Computed values

hybrid DFT (HSE06) gives Sb on Si's site next to a vacancy of Si in diamond cubic Si (Fd-3m) (net spin 1 μB at charge 0 and 0 μB at charge -1, in a metastable form at charge 0) (remark: the spin is unsure; may be a broken-symmetry spin state; it has rearranged away from the named sites; a lower electronic state was found; a real capture probably passes through an excited state; one vibration describes it poorly; such barriers missed their lab check, and real ones can be far lower) a classical capture barrier from the configuration-coordinate curves (electron capture at charge 0) of 0.11 eV.
HSE06 on r2SCAN geometries gives an H that isn't a hydroxyl's at an O vacancy holding one H (charge 0; with one electron trapped on metals) in amorphous In-Ga oxide (In:Ga = 1:5) (remark: not checked against measurements; a learned potential made the glass; such forms are almost never the stable ones; some sites may ionize in a larger cell; some sites aren't minima in HSE06) an isotropic ¹H hyperfine coupling (mean over 13 sites) of 43 MHz, an isotropic ¹H hyperfine coupling (lowest of 13 sites) of 5 MHz, an isotropic ¹H hyperfine coupling (highest of 13 sites) of 168 MHz, a scatter (1σ) of the isotropic ¹H hyperfine coupling (over 13 sites) of 47 MHz, an isotropic ¹H hyperfine coupling (mean over the 7 sites where it's bonded to 2 Ga) of 18 MHz and an isotropic ¹H hyperfine coupling (mean over the 4 sites where it's bonded to 1 In and 1 Ga) of 73 MHz.
r2SCAN+rVV10 gives the reaction O(surface) + 1/2 S2(g) → S(surface) + 1/2 O2(g) on initially bare anatase TiO2(101), after replacing 0.9 O per nm² by S (1.16 nm² cell) (remark: not checked against measurements) a mean reaction energy (from zero up to this coverage) of 1.88 eV.
ωB97M-V//ωB97X-D3(BJ) predicts that gaseous S2F10 (name: disulfur decafluoride) (remark: not checked against measurements) has a vertical electron affinity of 1.31 eV and an anion vertical detachment energy of 4.85 eV.
r2SCAN + one-dimensional multiphonon theory with HSE06 coupling gives Os on Si's site in beta-Si3N4 (P63/m) (net spin 0 μB at charge -2 and 1 μB at charge -3) (remark: one charge is never the lowest (negative U); the spin is unsure; the repulsion is overstated; depends on where the coupling is taken; such values missed their lab check badly, and real capture can be far faster) a direct multiphonon capture cross-section at 300 K (electron capture at charge -2) of 1.3e-21 cm².
r2SCAN+rVV10 gives the Ir(111)/wz-ZnO(0001)/Ir(111) heterostructure under short-circuit conditions (8 cation planes thick, fcc Ir strained to fit the film, abrupt single-domain model, at the interface that the polarization points toward) (remark: not checked against measurements) a distance from the film's outermost cations to the electrode's first plane of 2.37 Å, a buckling of the electrode's first plane of 0.05 Å, a Bader charge of the nearer half of the electrode of -2.01 e/nm², a mean Bader charge of the film's outermost O of -1.24 e and a greatest height of the film's O beyond its outermost cations of -0.71 Å.
r2SCAN+rVV10 gives an isolated Li adatom on free-standing graphene containing a Stone-Wales defect (at the transition state for passing through) a distance from the sheet's mid-plane of 0.00 Å, a Bader charge of Li of 0.83 e, a shortest Li-C distance of 1.64 Å and a deformation energy of the sheet of 0.90 eV.
DFT (r2SCAN) gives Zr-doped rocksalt Al0.75Sc0.25N with Zr on 12.5% of cation sites and charge-compensating cation vacancies on 4.17% (stress-free, one quasi-random Al28Sc12Zr6N48 cell) (remark: not checked against measurements) a lattice constant a of 4.272 Å.
transition-state theory with Eckart tunneling on r2SCAN-D4//ωB97X-D3(BJ) gives the gas-phase reaction Si(CH3)3(NHSi(CH3)3) + cyclo[CH2SiH2CH2SiH2] → Si(CH3)3(CH2SiH2CH2SiH2NHSi(CH3)3) (second reactant: a molecular model of a carbosilane ring of two Si; surface modeled: a low-k organosilicate) (remark: not checked against measurements) a log10 of the rate constant in cm³ molecule⁻¹ s⁻¹ (100 °C, high-pressure limit) of -40.5, a log10 of the rate constant in cm³ molecule⁻¹ s⁻¹ (200 °C, high-pressure limit) of -35.5, a log10 of the rate constant in cm³ molecule⁻¹ s⁻¹ (300 °C, high-pressure limit) of -32.3 and a log10 of the rate constant in cm³ molecule⁻¹ s⁻¹ (400 °C, high-pressure limit) of -30.0.
r2SCAN + T-matrix and Boltzmann transport gives Na at a substitutional site (Na_C) in cubic diamond (C) (charge +1, 2 unpaired electrons, no free-carrier scattering, 1e20 defects/cm³) (remark: this method missed its lab check on dopants that give free carriers; leaves out scattering by the defect's spin or reorientation; rough, as its spin state depends on the k-points) a lattice thermal conductivity at 200 K of 898 W/(m K), a lattice thermal conductivity at 400 K of 480 W/(m K) and a lattice thermal conductivity at 600 K of 406 W/(m K).
harmonic transition-state theory on r2SCAN+rVV10//rev-vdW-DF2 gives SiH2OCH(CH2N(CH3)2)(CH3)* → SiHOCH(CH2N(CH3)2)(CH3)* + H* on the Ni/Si-terminated NiSi(111) surface (remark: the same calculation in rev-vdW-DF2 missed its lab check on barriers; the barrier may be too low, as DFT didn't follow the whole path) a log10 of the forward rate constant in s⁻¹ (200 °C) of 11.3, a log10 of the forward rate constant in s⁻¹ (300 °C) of 11.7 and a log10 of the forward rate constant in s⁻¹ (400 °C) of 11.9.
r2SCAN+rVV10 predicts that ZrO2:Bi (18.8 cat%) in the monoclinic P21/c phase with compensating V_O on 4.69% of sites (stress-free, one quasi-random Zr26Bi6O61 cell) (remark: not checked against measurements) has a mean optical permittivity of 5.18.
r2SCAN+rVV10 predicts that the reaction Ta-O + NH3 → Ta-NH2 + H-O of one molecule with one Ta-O bond in amorphous Ta2O5 (at one 2.04 Å bond picked for a low transition state, with the attacked Ta bonded to 6 O, and the leaving O to 2 Ta at an angle of 110° to the bond, in the product) (remark: a learned potential made the glass; other bonds change too; the attacked bond doesn't fully break) has a distance from the attacked Ta to the leaving O of 2.16 Å, a distance from the attacked Ta to the molecule's N of 2.45 Å, a distance from the molecule's N to the transferred H of 2.99 Å and a distance from the leaving O to the transferred H of 0.97 Å.
r2SCAN ΔSCF on r2SCAN+rVV10 geometries gives a C atom (bonded to H, O and 2 C) of intact adsorbed AlMe2(OiPr) on α-cristobalite SiO2(101) surface with 2.4 OSi(CH3)3 and 2.4 OH groups per nm² (coverage 0.61 per nm²) (remark: not checked against measurements; one of several forms of this termination) a core-level C 1s binding-energy shift (relative to C bonded to H, O and 2 C in gaseous AlMe2(OiPr)) of -1.52 eV, an initial-state part of the C 1s shift (relative to C bonded to H, O and 2 C in gaseous AlMe2(OiPr)) of -0.72 eV and a final-state (screening) part of the C 1s shift (relative to C bonded to H, O and 2 C in gaseous AlMe2(OiPr)) of -0.80 eV.
scalar-relativistic ωB97M-V gives an isolated pair of neutral Rb and Re atoms (lowest electronic state found, classical scattering by the repulsive part of the potential, by centre-of-mass energy) (remark: not checked against measurements) a momentum-transfer cross section (at 100 eV) of 5.08 Å², a momentum-transfer cross section (at 300 eV) of 3.26 Å², a momentum-transfer cross section (at 1000 eV) of 1.84 Å² and a momentum-transfer cross section (at 3000 eV) of 1.02 Å².
DFT (r2SCAN) gives an O atom (bonded to 2 In and 1 Zn; 3.96 Å from the defect) at an O vacancy (charge 0; the missing O was bonded to 3 In and 1 Zn; nearest metals In at 1.5 Å, In at 2.0 Å, Zn at 2.8 Å, In at 2.8 Å and In at 3.3 Å) in amorphous InGaZnO4 of low density (5.24 g/cm³) (remark: not checked against measurements; a learned potential made the glass; with the core hole its sign may differ) an initial-state O 1s binding-energy shift (relative to its element's mean in the defect-free film) of -0.65 eV and an initial-state O 1s binding-energy shift (relative to the same atom without the defect) of 0.20 eV.
r2SCAN+rVV10//rev-vdW-DF2 gives the reaction Al(CH3)3I* → Al(CH3)2I* + CH3* on Al/Sc-terminated Al3Sc(111) (remark: the same calculation in rev-vdW-DF2 missed its lab check; an adsorbate has partly split; no saddle, as the path falls straight to the products) an energy of the proposed path's top above the adsorbed reactant of 0.46 eV.
PBE0-D3(BJ) on r2SCAN+rVV10 geometries gives one Ne atom in non-crystalline Si2N2O (at one cell's bottleneck, in a ring of 5 Si, 4 N and 1 O atoms, centred 2.07 Å from the nearest atom of the undisturbed glass, closest contact Ne to N 2.31 Å) (remark: not checked against measurements; a learned potential made the glass) a barrier to permeation (highest point of the easiest path through the glass, relative to the free gas) of 1.91 eV and a barrier to diffusion (highest point of the easiest path through the glass, relative to the lowest site) of 1.82 eV.
RPBE//rev-vdW-DF2 predicts that ScF3 (R-3c) (remark: not checked against measurements; has imaginary modes) has a harmonic enthalpy of formation at 298 K (from solid Sc and F2 gas at 1 bar) of -3.851 eV/atom.
r2SCAN+rVV10 predicts that an isolated Cr atom on unsupported graphene with a tetravacancy centred on one C site, its three neighbours also missing (remark: this method missed its lab check) has a binding energy (at its deepest site, against the free atom, positive if bound) of 3.41 eV, an energy relative to bulk Cr (at its deepest site) of 0.34 eV and an energy relative to an adatom on the pristine sheet (at its deepest site) of -2.99 eV.
ωB97X-D3(BJ) gives gaseous MoO2Cl(NH2) (name: amidochlorodioxomolybdenum) a zero-point energy of 0.925 eV, a lowest harmonic wavenumber of 166 cm-1 and a highest harmonic wavenumber of 3686 cm-1.
HSE06 on r2SCAN+rVV10 geometries gives monoclinic (P21/c) ZrO2 with Al on 3.12% of the cation sites and Ta on 3.12% of the cation sites (stress-free, one quasi-random Zr30AlTaO64 cell) (remark: not checked against measurements) a calculated band gap (counting any defect levels) of 5.09 eV.
hybrid DFT (HSE06) predicts that Ag substituting for Al (Ag_Al) in corundum (Al2O3) has a distance from the Ag atom to its nearest neighbour, O (charge +2) of 1.95 Å, a displacement of the Ag atom from the lattice site (charge +2) of 0.08 Å, a distance from the Ag atom to its nearest neighbour, O (charge +1) of 1.94 Å, a displacement of the Ag atom from the lattice site (charge +1) of 0.03 Å, a distance from the Ag atom to its nearest neighbour, O (charge 0) of 2.03 Å and a displacement of the Ag atom from the lattice site (charge 0) of 0.04 Å.
hybrid DFT (HSE06) gives the As interstitial (As_i) in ferroelectric orthorhombic ZrO2 (remark: the guest may have taken a host atom's site; this charge state isn't settled) a distance from the As atom to its nearest neighbour, Zr (charge -3) of 2.48 Å.
rev-vdW-DF2 on r2SCAN+rVV10 geometries predicts that Zr adatom on free-standing single-layer 1H-MoS2 with a 21.8° tilt boundary of 5- and 7-fold rings containing S-S bonds (remark: not checked against measurements; leaving the opening costs more) has a barrier to pass through the sheet from its deepest site of 1.69 eV.
DFT (r2SCAN) gives Si on Hf's site next to interstitial N in monoclinic HfO2 (P21/c) (in its lowest form at each charge) (remark: the supercell may bias an open shell's anisotropy; not checked against measurements) a lowest principal value of the elastic dipole (positive if it expands the crystal) (charge +2, Fermi level at the valence band top) of -2.8 eV, a middle principal value of the elastic dipole (positive if it expands the crystal) (charge +2, Fermi level at the valence band top) of 9.2 eV and a highest principal value of the elastic dipole (positive if it expands the crystal) (charge +2, Fermi level at the valence band top) of 19.5 eV.
DFT-PBEsol gives wurtzite AlN co-doped with Ga (12.5% of cation sites) and Lu (12.5% of cation sites) (stress-free, one quasi-random Al36Ga6Lu6N48 cell, single domain) (remark: the same calculation in r2SCAN+rVV10 missed its lab check) a piezoelectric constant d33 of 8.6 pm/V, a piezoelectric constant d31 of -3.6 pm/V, a piezoelectric constant d15 of -3.7 pm/V and a piezoelectric constant d33,f of a clamped film (along c) of 5.68 pm/V.
r2SCAN+rVV10 gives the reaction CCTBA → Co2(CO)5(C6H10)* + CO* (CCTBA = dicobalt hexacarbonyl tert-butylacetylene) on clean (0001) facet of Ru (1.01 nm² cell) a Bader charge of the reacting Co atom at the transition state of 0.59 e and a Bader charge of the reacting C atom at the transition state of 0.69 e.
HSE06 on r2SCAN geometries gives O on As's site at the Ga core of the 90° Shockley partial in GaAs (F-43m) (Burgers vector 1/6⟨112⟩, line along ⟨110⟩, glide plane (111), core structure: glide set, with the double-period reconstruction, one defect per 16.0 Å of line) (remark: not checked against measurements) a most stable charge state (at the core, Fermi level at mid-gap) of 1 e, a most stable charge state (in the bulk, Fermi level at mid-gap) of 1 e and a transition level above the bulk valence band (+1/-1, in the bulk) of 0.96 eV.
DD-RSH-CAM predicts that Si on Y's site in YAl3N4 (Cm) (an ordered alloy) has a distance from the Si atom to its nearest neighbour, N (charge +1) of 1.75 Å and a displacement of the Si atom from the lattice site (charge +1) of 0.03 Å.
LDA on r2SCAN geometries gives slip by 1/3[1-100] on (0001) in SiC (P6_3mc) (6H polytype, in the glide set, under 2% tensile biaxial strain in the plane) (remark: not checked against measurements) a unstable stacking fault energy (relaxed only along the normal) of 2752 mJ/m² and a fault energy after the whole slip (relaxed only along the normal) of 2.7 mJ/m².
scalar-relativistic ωB97M-V gives an isolated system of one neutral cadmium atom and one neutral gold atom (lowest electronic state found, classical scattering by the repulsive part of the potential, by centre-of-mass energy) (remark: not checked against measurements) a momentum-transfer cross section (at 100 eV) of 5.75 Å², a momentum-transfer cross section (at 300 eV) of 3.74 Å², a momentum-transfer cross section (at 1000 eV) of 2.14 Å² and a momentum-transfer cross section (at 3000 eV) of 1.21 Å².